{"compound": "Ag3SCl", "space_group": "P21", "method": "r2SCAN meta-GGA", "4d-projected electron count per Ag site in the occupied bands": 9.8, "DOS-weighted average of E − E_VBM over occupied Ag 4d states [eV]": -3.34, "3p-projected electron count per S site in the occupied bands": 4.9, "DOS-weighted average of E − E_VBM over occupied S 3p states [eV]": -3.22, "3p-projected electron count per Cl site in the occupied bands": 5.6, "DOS-weighted average of E − E_VBM over occupied Cl 3p states [eV]": -3.34}
{"compound": "LaInPo2", "space_group": "Amm2", "method": "r2SCAN+rVV10", "5d-projected electron count per La site in the occupied bands": 2.0, "DOS-weighted average of E − E_VBM over occupied La 5d states [eV]": -2.86, "4f-projected electron count per La site in the occupied bands": 0.2, "DOS-weighted average of E − E_VBM over occupied La 4f states [eV]": -1.71, "5s-projected electron count per In site in the occupied bands": 1.4, "DOS-weighted average of E − E_VBM over occupied In 5s states [eV]": -5.05}
{"compound": "Ba2BiErO6", "space_group": "C2/m", "method": "r2SCAN meta-GGA", "6p-projected electron count per Bi site in the occupied bands": 1.1, "DOS-weighted average of E − E_VBM over occupied Bi 6p states [eV]": -3.55, "2p-projected electron count per O site in the occupied bands": 5.1, "DOS-weighted average of E − E_VBM over occupied O 2p states [eV]": -1.36}
{"compound": "BiCu4P10", "space_group": "R3m", "method": "r2SCAN meta-GGA", "3p-projected electron count per P site in the occupied bands": 3.6, "occupied P 3p band center relative to the Fermi level [eV]": -5.01}
{"compound": "Ba4OSb2", "space_group": "P2_1/m", "method": "r2SCAN+rVV10", "2p-projected electron count per O site in the occupied bands": 5.2, "DOS-weighted average of E − E_VBM over occupied O 2p states [eV]": -3.03}
{"compound": "In2Sc13", "space_group": "P-1", "method": "r2SCAN meta-GGA", "3d-projected electron count per Sc site in the occupied bands": 1.8, "occupied Sc 3d band center relative to the Fermi level [eV]": -0.90, "5s-projected electron count per In site in the occupied bands": 1.3, "occupied In 5s band center relative to the Fermi level [eV]": -5.87, "5p-projected electron count per In site in the occupied bands": 2.9, "occupied In 5p band center relative to the Fermi level [eV]": -1.97}
{"compound": "Mo8W3", "space_group": "C2/m", "method": "r2SCAN meta-GGA", "5d-projected electron count per W site in the occupied bands": 4.8, "occupied W 5d band center relative to the Fermi level [eV]": -3.11, "4d-projected electron count per Mo site in the occupied bands": 5.2, "occupied Mo 4d band center relative to the Fermi level [eV]": -3.04}
{"compound": "BaCu2SbAs", "space_group": "P4/nmm", "method": "r2SCAN meta-GGA", "5p-projected electron count per Sb site in the occupied bands": 4.4, "occupied Sb 5p band center relative to the Fermi level [eV]": -2.66, "4s-projected electron count per As site in the occupied bands": 1.8, "occupied As 4s band center relative to the Fermi level [eV]": -10.83, "4p-projected electron count per As site in the occupied bands": 4.0, "occupied As 4p band center relative to the Fermi level [eV]": -3.12}
{"compound": "Y3Sc4Ir4", "space_group": "Immm", "method": "r2SCAN meta-GGA", "4d-projected electron count per Y site in the occupied bands": 2.0, "occupied Y 4d band center relative to the Fermi level [eV]": -2.55, "3d-projected electron count per Sc site in the occupied bands": 1.8, "occupied Sc 3d band center relative to the Fermi level [eV]": -2.33, "5d-projected electron count per Ir site in the occupied bands": 8.2, "occupied Ir 5d band center relative to the Fermi level [eV]": -2.80}
{"compound": "ordered Mg0.5Cd0.5S", "space_group": "R3m", "method": "r2SCAN meta-GGA", "4d-projected electron count per Cd site in the occupied bands": 10, "DOS-weighted average of E − E_VBM over occupied Cd 4d states [eV]": -7.34, "3p-projected electron count per S site in the occupied bands": 5.4, "DOS-weighted average of E − E_VBM over occupied S 3p states [eV]": -1.83}
{"compound": "AgAl3F12Tl2", "space_group": "R-3m", "method": "r2SCAN meta-GGA", "3p-projected electron count per Al site in the occupied bands": 0.5, "DOS-weighted average of E − E_VBM over occupied Al 3p states [eV]": -5.95, "2p-projected electron count per F site in the occupied bands": 5.7, "DOS-weighted average of E − E_VBM over occupied F 2p states [eV]": -4.41}
{"compound": "Ba7GeN6", "space_group": "Pbcn", "method": "r2SCAN meta-GGA", "5p-projected electron count per Ba site in the occupied bands": 5.9, "DOS-weighted average of E − E_VBM over occupied Ba 5p states [eV]": -12.57, "4s-projected electron count per Ge site in the occupied bands": 1.0, "DOS-weighted average of E − E_VBM over occupied Ge 4s states [eV]": -9.69, "4p-projected electron count per Ge site in the occupied bands": 1.5, "DOS-weighted average of E − E_VBM over occupied Ge 4p states [eV]": -3.63}